Calculated properties

[MACE-MPA-0 (machine-learned potential)] Ta₂O₅ in Cmmm, neutral point defect Oᵢ, 28-atom cell, Ta-rich: formation energy = 5.0 eV
[r²SCAN] Ni₂₀B₆Sn₃ in Fm-3m, neutral point defect V_B, 29-atom cell, from the pure elements: formation energy = 1.9 eV
[LAK] Mo₂S₂SeTe in P3m1, neutral point defect Moᵢ, 24-atom cell, from the pure elements (remark: doubtful: it includes the strain energy of another functional's geometry): formation energy = 4.0 eV
[MACE-MPA-0 (machine-learned potential)] In₂SeS, neutral point defect V_Se in a sheet, 36-atom cell, from the pure elements: formation energy = 2.1 eV
[PBEsol] BaAg₄Sb₂ in R-3m, neutral point defect V_Ag (7-fold site), 28-atom cell, from the pure elements: formation energy = 0.4 eV
[SevenNet-l3i5 (machine-learned potential)] InGa₅N₆ in P3m1, neutral point defect V_Ga (site 2 of 5), 36-atom cell, from the pure elements: formation energy = 6.9 eV
[PBEsol] SnSi₅N₈ in Pm, neutral point defect V_N (site 4 of 8), 28-atom cell, from the pure elements: formation energy = 3.0 eV
[r²SCAN] ZrCuSi₂ in P4/nmm, neutral point defect V_Si (4-fold site), 32-atom cell, from the pure elements (remark: doubtful: it includes the strain energy of another functional's geometry): formation energy = 2.1 eV
[revPBE+D3(BJ)] InGaAl₂O₆ in R3, neutral point defect V_Ga, 40-atom cell, from the pure elements (remark: doubtful: it includes the strain energy of another functional's geometry): formation energy = 8.9 eV
[PET-OMat-S (machine-learned potential)] GaAlN₂ in P3m1, neutral point defect V_Al (site 1 of 3), 48-atom cell, from the pure elements: formation energy = 8.5 eV
[PBE] stannite Cu2HgSiTe4 in I-42m, neutral Hg vacancy, 32-atom cell, from the pure elements: formation energy = 0.8 eV
[PBEsol] GeBiSbTe₄, neutral point defect V_Ge in a sheet, 28-atom cell, from the pure elements: formation energy = 1.5 eV
[revTPSS] Sn₂S₃Se in P3m1, neutral point defect V_S (site 2 of 6), 36-atom cell, from the pure elements (remark: doubtful: it includes the strain energy of another functional's geometry): formation energy = 1.4 eV
[PBEsol] LaNi₂B₂C in I4/mmm, neutral point defect Ni_B, 30-atom cell, from the pure elements: formation energy = 1.9 eV
[LDA] wurtzite CdS, neutral point defect V_S, 36-atom cell, S-rich (remark: doubtful: it includes the strain energy of another functional's geometry): formation energy = 3.3 eV
[PBE] Sn₂Si₃Ge₅ in Cm, neutral point defect V_Si (site 2 of 3), 30-atom cell, from the pure elements (remark: doubtful): formation energy = 1.1 eV
[r²SCAN] MoSi2-type Hf2Cu in I4/mmm, neutral O interstitial, 27-atom cell, Hf-rich: formation energy = -4.8 eV
[r²SCAN] Si₄CGe₃ in Amm2, neutral point defect V_Si (next to 1 C), 32-atom cell, from the pure elements (remark: doubtful: it includes the strain energy of another functional's geometry): formation energy = 1.6 eV
[MACE-MPA-0 (machine-learned potential)] Mg₂SnGeO₆ in R3, neutral point defect Sn_Mg (site 2 of 2), 40-atom cell, from the pure elements: formation energy = 4.2 eV
[MACE-MPA-0 (machine-learned potential)] TiIrO4 in Cmmm, neutral H interstitial, 24-atom cell, from the pure elements: formation energy = -0.8 eV
[PBE] Na₂MnZnSb₂ in P-4m2, neutral point defect V_Na, 24-atom cell, from the pure elements: formation energy = 1.3 eV
[PET-MAD-S 1.6 (machine-learned potential)] TaNbN in P31m, neutral point defect Nb_Ta, 27-atom cell, from the pure elements: formation energy = 0.0 eV
[PBEsol] CrB-type ZrSi, neutral point defect V_Zr, 24-atom cell, Si-rich: formation energy = 2.0 eV
[PBE] In₂GaAlO₆ in P-6m2, neutral point defect V_O (next to 1 Al), 30-atom cell, from the pure elements: formation energy = 4.4 eV
[SevenNet-l3i5 (machine-learned potential)] SnGe₁₅ in P3m1, neutral point defect V_Ge (site 3 of 15), 48-atom cell, Sn-rich: formation energy = 1.6 eV
[r²SCAN] CuAl₇ in C2/m, neutral point defect V_Al (site 4 of 4), 32-atom cell, Al-rich: formation energy = 0.8 eV
[PBE] Li2HfWO6 in R3, neutral Li vacancy (3-fold site), 40-atom cell, from the pure elements: formation energy = 4.8 eV
[PBEsol] BaSrTi2O6 in Cm, neutral Ti vacancy (site 2 of 2), 30-atom cell, from the pure elements: formation energy = 14.9 eV
[PBE+D4] LuBi₂O₄Cl in P4/mmm, neutral point defect V_Bi, 32-atom cell, from the pure elements (remark: doubtful: it includes the strain energy of another functional's geometry): formation energy = 7.2 eV
[PET-OMAD-S (machine-learned potential)] Ta in Im-3m, neutral point defect Taᵢ, 32-atom cell, from the pure elements: formation energy = 6.9 eV
[r²SCAN] Mg₂SnSiN₄ in I-4, neutral point defect V_Sn, 32-atom cell, from the pure elements (remark: doubtful: it includes the strain energy of another functional's geometry): formation energy = 7.0 eV
[AM05] Ge₇SeTe₆ in R3, neutral point defect Ge_Te (site 2 of 2), 28-atom cell, from the pure elements (remark: doubtful: it includes the strain energy of another functional's geometry): formation energy = 1.5 eV